{"compound": "Al₂CO (aluminum monoxycarbide)", "space_group": "I4̄2d", "method": "LDA", "electron effective mass [m₀]": 0.37}
{"compound": "MgK₂GeSe₃S", "space_group": "Cm", "method": "MS-B86bl", "electron effective mass [m₀]": 0.76}
{"compound": "CdPb3Te4", "space_group": "Pmm2", "method": "v2-sregTM", "electron effective mass [m₀]": 0.24}
{"compound": "VLi₃Te₄", "space_group": "P4̄3m", "method": "HISS", "electron effective mass [m₀]": 2.18}
{"compound": "Al₂Ba₂O₅", "space_group": "I4̄2m", "method": "HLE16", "electron effective mass [m₀]": 0.59}
{"compound": "CdAgLaAs₂", "space_group": "P3m1", "method": "PBEsol", "electron effective mass [m₀]": 0.10}
{"compound": "Al₆Os₂FeTi₂Hf", "space_group": "Imm2", "method": "AM05", "remark": "doubtful", "electron effective mass [m₀]": 0.37}
{"compound": "Sn₃CdZnO₈", "space_group": "Cm", "method": "WC", "electron effective mass [m₀]": 0.20}
{"compound": "Sr₂AlNbO₆ (strontium aluminum niobate)", "space_group": "I4/m", "method": "BEEF-vdW", "remark": "doubtful", "electron effective mass [m₀]": 1.01}
{"compound": "CrAuSe₂", "space_group": "R3m", "method": "r2SCAN", "remark": "doubtful: the gap is so narrow that the bands may be inverted", "electron effective mass [m₀]": 0.31}
{"compound": "AgYSe₂", "space_group": "C2/m", "method": "r2SCAN", "remark": "doubtful", "electron effective mass [m₀]": 0.83}
{"compound": "Ga2Al5P4As3", "space_group": "R3m", "method": "PBEsol", "electron effective mass [m₀]": 0.34}
{"compound": "Mg3ZnS2Te2", "space_group": "Pmm2", "method": "PBEsol", "electron effective mass [m₀]": 0.19}
{"compound": "Al₄NP₂As", "space_group": "R3m", "method": "r2SCAN", "remark": "doubtful: the gap is so narrow that the bands may be inverted", "electron effective mass [m₀]": 0.19}
{"compound": "Au₄Cs₆BrCl", "space_group": "I4/mmm", "method": "r2SCAN", "remark": "doubtful", "electron effective mass [m₀]": 0.50}
{"compound": "ordered NaSe₀.₅S₀.₅", "space_group": "P6₃mc", "method": "r2SCAN", "electron effective mass [m₀]": 0.42}
{"compound": "NaICl₂", "space_group": "P6₃/mmc", "method": "optB88-vdW", "electron effective mass [m₀]": 0.58}
{"compound": "Be₄NaAs₃", "space_group": "R3̄m", "method": "PBEsol", "electron effective mass [m₀]": 0.32}
{"compound": "Pt₂Ti₂GeSi", "space_group": "R3m", "method": "PBEsol", "electron effective mass [m₀]": 0.53}
{"compound": "ordered MgSe₀.₅Te₀.₅", "space_group": "P4/mmm", "method": "PBEsol", "electron effective mass [m₀]": 0.24}
{"compound": "Al3P2As", "space_group": "Imm2", "method": "r2SCAN", "remark": "doubtful", "electron effective mass [m₀]": 0.32}
{"compound": "PbSnHf₂O₈", "space_group": "C2", "method": "revTPSS", "electron effective mass [m₀]": 0.39}
{"compound": "AuKICl", "space_group": "R3m", "method": "r2SCAN", "electron effective mass [m₀]": 0.58}
{"compound": "BaHSI", "space_group": "P63mc", "method": "WC", "remark": "doubtful", "electron effective mass [m₀]": 0.75}
{"compound": "Mg₄RbSb₃", "space_group": "P4/mmm", "method": "r2SCAN", "electron effective mass [m₀]": 0.38}
{"compound": "Ba2ScAuO4", "space_group": "P4/mmm", "method": "r2SCAN+D3(BJ)-ATM", "electron effective mass [m₀]": 1.09}
{"compound": "Pb₄MgTe₄Se", "space_group": "C2/m", "method": "PBEsol", "electron effective mass [m₀]": 0.18}
{"compound": "BaSr2O3", "space_group": "Cmcm", "method": "mBEEF", "electron effective mass [m₀]": 0.76}
{"compound": "Ga₂MgGeN₄", "space_group": "Pmm2", "method": "HISS", "electron effective mass [m₀]": 0.26}
{"compound": "K₂MgCaI₆", "space_group": "Pm", "method": "r2SCAN+rVV10", "electron effective mass [m₀]": 0.41}
{"compound": "ZnCu₂Cl₄", "space_group": "P4̄2m", "method": "r2SCAN", "electron effective mass [m₀]": 0.36}
{"compound": "GaCsTe₂", "space_group": "P1̄", "method": "PBEsol", "electron effective mass [m₀]": 0.52}